Computed values

According to r²SCAN+rVV10//rev-vdW-DF2, the reaction MoH2(cyclo[CCHCHCHCH])(Cp)* → MoH2(Cp)* + cyclo[CCHCHCHCH]* on Si-terminated Mo5Si3(110) (remark: this method puts whole depositions too far uphill) has a reaction energy for separately adsorbed reactants and products of -1.06 eV.
According to r²SCAN+rVV10, the reaction Mg-O-H* + AlMe3 → Mg-O-AlMe2* + CH4 (next cycle's ligand exchange; following O-H* + MgCp2 → O-Mg(C5H5)* + CpH and then O-Mg(C5H5)* + H2O → O-Mg(OH)* + CpH; the grafted Mg is bonded to two O and one OH of the surface) on α-cristobalite SiO2(101) with 4.9 single silanols per nm² (1.63 nm² cell) (remark: other bonds change too; the reference surface relaxed to a lower form; the starting fragment isn't quite the equation's; the surface rearranged as it relaxed) has a ZPE contribution to Ea (from the adsorbed state) of -0.09 eV.
At the PBEsol on r²SCAN+rVV10 geometries level, perovskite CaTiO3 with 6 Ca replaced by Pb in a supercell of 8 formula units (one quasi-random cell, stress-free, space group Pmm2, pseudocubic axes a ≤ b ≤ c) (remark: this method missed its lab check; functionals give different forms of the perovskite cell) shows an a-axis high-frequency permittivity ε∞ of 6.64, a relative permittivity at optical frequencies for E ∥ b of 6.70 and an optical permittivity ε∞ along c of 6.09.
According to r²SCAN+rVV10, the reaction PCl3(g) → PCl2* + Cl* (dissociative adsorption; PCl2 goes to the Si adatom and Cl to the Si rest atom) at an adatom and the nearest rest atom (bare Si and bare Si) on clean Si(111)-2×2 with adatoms (1.54 nm² cell) has a bond distance of the new P-Si bond in the product state of 2.31 Å and a bond distance of the new Cl-Si bond in the product state of 2.09 Å.
According to r²SCAN ΔSCF on r²SCAN+rVV10 geometries, a surface Co atom (bonded to 9 Co, and to Cl and Mo of the adsorbate; 0.1 Å above the adsorbate-free surface's top heavy atom; one of 2 alike) beside intact adsorbed MoOCl4 on adsorbate-free Co(0001) (coverage 1.19 per nm²) (remark: its lab check passed, but had no case like this; at best metastable, as a reacted form is lower; about the mean of a spin-split line) has a cobalt 2p3/2 core-electron binding energy shift (ΔCEBE) from the same level in the substrate of -0.22 eV, a ΔBE_initial(Co 2p3/2) vs. substrate peak of -0.15 eV and a final-state relaxation term in BE(Co 2p3/2) − BE(substrate Co 2p3/2) of -0.07 eV.
According to r²SCAN+rVV10//rev-vdW-DF2, the reaction Ni(CH3N(CH3)CH2CHN(CH3)CH3)Cl2* → NiCl2* + CH3N(CH3)CH2CHN(CH3)CH3* on Ni-terminated δ-Ni2Si(100) (axes b < a < c) (remark: the same calculation in rev-vdW-DF2 missed its lab check) has a forward activation barrier from the adsorbed reactant of 0.17 eV.
At the LDA level, perovskite-type BaTiO3 in which yttrium replaces 1 of the barium atoms and aluminum replaces 1 of the titanium atoms in 8 formula units (one quasi-random cell, stress-free) (remark: not checked against measurements) shows an energy of formation from the perovskites, 0.875 BaTiO3 + 0.125 YAlO3 of 180.3 meV per formula unit.
According to HSE06, Ag_Hf in hafnon (HfSiO4) has a maximum stable charge state of 1 e and a lowest value of q among the stable charge states of -3 e.
At the r²SCAN+rVV10 level, a gain peak (mostly the symmetric C-H stretch of CH3 bonded to Al and Rh) in the infrared difference spectrum (after less before, reacting groups only, field normal to the surface, 20 cm-1 line width) of the step AlMe3 → AlMe2* + Me* on adsorbate-free Rh(111) (1.0 nm² cell) (remark: such values missed their lab check in r2SCAN+rVV10; the product may have lower forms) shows a harmonic vibrational wavenumber ν̃ of 2943 cm-1.
According to r²SCAN+rVV10, RuCp2 adsorbed on hydroxylated α-Al2O3(0001), with 5.1 terminal OH and 5.1 bridging OH per nm² (coverage 0.73 per nm², intact) (remark: not checked against measurements; a bond of the surface opens) has an adsorbate binding energy Eb (more negative = stronger binding) of -0.99 eV.
At the PBEsol level, polar o-ZrO2 with 6.25% of the cations replaced by Nd and 1.56% of the O sites left vacant as compensation ((111) film at 0% biaxial strain, one quasi-random Zr30Nd2O63 cell, uniform polarization reversal through the tetragonal structure) (remark: the same calculation in r2SCAN+rVV10 missed its lab check; real films switch at far lower fields) shows an intrinsic Ec from the steepest slope of the path (forward) of 7.0 MV/cm and an intrinsic coercive field for backward switching, from the steepest slope of the energy path of 10.6 MV/cm.
At the TASK level, In replacing P near the interface between pseudomorphic In0.5Ga0.5As and the InP(001) substrate (5.2 Å into the InP from interface 1, at a site bonded to 4 In) (remark: one site in one model; one charge is only metastable; not converged with the cell's size; the same calculation in HSE06 missed its lab check) shows a +2/+1 trap level above the In0.5Ga0.5As valence band edge of -0.44 eV.
At the optB88-vdW//rev-vdW-DF2 level, NH2 adsorbed on Mo(321) precovered with 10.8 F per nm² (1.11 nm² cell) (remark: the same calculation in rev-vdW-DF2 missed its lab check on clean surfaces) shows a formation energy (reference species: NH3(g), H2(g)) of -0.75 eV and a coverage-induced change in adsorption energy from the clean surface (positive if weaker) of 1.00 eV.
According to r²SCAN-D4/SMD//B3LYP-D4, the aqueous oxidation of the Si-P bond of Si(OH)3-PH2 (a cluster model of phosphorus-doped silicon) by peracetic acid (3 further explicit waters, etchant at 1 mol/L, multistep oxidation) (remark: this method missed its lab check; in ωB97M-V/SMD it lies below a neighboring minimum, so is no barrier from that side) has a ΔG‡(TS3) relative to separated reactants (Si–P scission + 4 H transfers, 25 °C) of -308.1 kJ mol⁻¹.
According to rev-vdW-DF2, the F adatom on Pt(111) (the most weakly bound atom of an adsorbed layer of 4.2 F atoms/nm² (2 per cell), with the others left on the surface, most stable site) has a perpendicular height of fluorine measured from the outermost atoms of the clean surface of 2.00 Å, a shortest F–Pt distance of 1.97 Å, a distance between F and its nearest F neighbour in the adsorbed layer of 3.16 Å and a Bader net atomic charge Q(F) of -0.49 e.
According to r²SCAN ΔSCF, an O atom (neighbours Zn at 1.95 Å (which has 4 O), Zn at 2.00 Å (5 O), In at 2.20 Å (6 O), In at 2.35 Å (6 O)) in amorphous In-Zn mixed oxide with a molar In-to-Zn ratio of 1:1 (defect-free, quenched sample 6) (remark: not checked against measurements; a learned potential made the glass) has an oxygen 1s core-level binding energy minus its mean value in the film without defects of -0.26 eV.
At the HSE06 level, Ag_Zr in baddeleyite (ZrO2) (with the pure elements as reservoirs) (remark: a hybrid suits this metal reservoir poorly; not checked against measurements) shows a defect formation energy of the +1 charge state for EF at the valence band edge of 12.05 eV.
At the DD-PBE0 on HSE06 geometries level, Li_Mg in rock-salt MgO (charge +1, spin 1, about Cs symmetry, nucleus: O with 5 Mg at 2.12 to 2.23 Å and 1 Li at 2.31 Å, with the most spin, mean of 2 alike) (remark: HSE06, which gave the structure, may spread the hole too far) shows an a_iso(¹⁷O) of -21.5 MHz, an anisotropic part b of the ¹⁷O hyperfine interaction (A∥ = a_iso + 2b) of -55.0 MHz, an e²qQ/h for ¹⁷O of -14.5 MHz and a net spin within the atom's Voronoi cell of 0.732 electrons.
At the harmonic transition-state theory on RPBE//rev-vdW-DF2 level, the reaction SiClF* → SiF* + Cl* on Si-terminated HfSi(210) (axes b < c < a) shows a 200 °C forward rate constant, log10(k/s⁻¹) of 10.8, a 300 °C forward rate constant, log10(k/s⁻¹) of 11.2, a 400 °C forward rate constant, log10(k/s⁻¹) of 11.4 and a common logarithm of the rate constant of the back reaction in s⁻¹ per site, at 300 °C and unit coverages of 10.8.
According to r²SCAN, an O atom (bonded to 2 In, 1 Ga and 1 Zn; 3.47 Å from the defect) at an O vacancy holding one H (charge -1; as H on metal; the missing O was bonded to 2 Ga; nearest metals Ga at 1.9 Å, Ga at 2.3 Å, Zn at 2.6 Å, Ga at 2.9 Å and Zn at 3.0 Å) in a-InGaZnO (In:Ga:Zn = 1:4:1) (remark: not checked against measurements; a learned potential made the glass; metals trap two of the electrons, and in HSE06 such forms are almost never as stable as charge +1; without the cell's charged background, about 0.2 eV higher per unit of positive charge; with the core hole its sign may differ) has an initial-state ΔBE(O 1s) vs. the O mean in the defect-free film of -0.36 eV and an initial-state contribution to the O 1s binding energy shift, referenced to the same atom with no defect present of 0.02 eV.
At the HSE06 on r²SCAN geometries level, an O atom (bonded to 1 Ga and 2 Zn; 3.75 Å from the defect) at an O vacancy (charge +2; the missing O was bonded to 4 Zn; nearest metals Zn at 2.4 Å, Zn at 2.5 Å, Zn at 2.7 Å, Zn at 2.8 Å and Zn at 3.2 Å) in amorphous Ga-Zn mixed oxide with a molar Ga-to-Zn ratio of 1:2 (remark: such values missed their lab check; a learned potential made the glass) shows a ¹⁷O C_Q of 5.45 MHz.
At the r²SCAN+rVV10 level, the etch step (*Ge)GeHF2 + HF(g) + H2O(g) → *GeH + GeHF3(g) + H2O(g) (HF breaking the last Ge-Ge back bond, with H2O as the proton's relay) on hydrogen-terminated germanium (111) with one Ge-H bond per top-layer atom (1.25 nm² cell) (remark: not checked against measurements) shows a co-adsorption energy of the two reactant molecules (negative if bound) of -1.03 eV, an E_rxn (non-interacting products minus non-interacting reactants) of 0.08 eV, a relative energy of the adsorbed product state (separated reactants = 0) of -0.36 eV and an E_des (both gaseous products together) of 0.44 eV.
According to G0W0@ωB97X-D3(BJ)//ωB97X-D3(BJ), gaseous AuCl(PH3) (name: chloro(phosphine)gold) (remark: not checked against measurements) has a vertical ionization energy from occupied level 1 (counted from the HOMO, degenerate levels as one) of 9.7 eV, a vertical ionization energy from occupied level 2 (counted from the HOMO, degenerate levels as one) of 10.3 eV, a vertical ionization energy from occupied level 3 (counted from the HOMO, degenerate levels as one) of 11.4 eV, a vertical ionization energy from occupied level 4 (counted from the HOMO, degenerate levels as one) of 11.5 eV, a vertical ionization energy from occupied level 5 (counted from the HOMO, degenerate levels as one) of 12.4 eV and a vertical ionization energy from occupied level 6 (counted from the HOMO, degenerate levels as one) of 15.1 eV.
According to TASK on r²SCAN geometries, heavily germanium-doped AlSb (F-43m, 1.1×10²¹ dopant atoms/cm³ on 6.25% of the aluminum sites) (periodic array of neutral dopants, at the undoped r2SCAN+rVV10 lattice, no spin-orbit coupling) (remark: not checked against measurements) has a computed majority-spin in-gap impurity band centroid above the valence band edge of 1.36 eV, a computed bottom of the majority-spin impurity band in the band gap, measured from the valence band maximum of 0.96 eV, a computed in-gap IB maximum, E_max − Ev (majority spin) of 1.47 eV, an in-gap impurity band filling (majority spin) of 93 %, a degree of localisation on Ge of the majority-spin impurity band in the gap of 21 % and a degree of localisation of the majority-spin in-gap impurity band on the atoms neighbouring Ge of 53 %.